DFT results

B3PW91 run on SiI₃F (Pnma), at 4.5 GPa finished: calculated direct band gap = 4.156 eV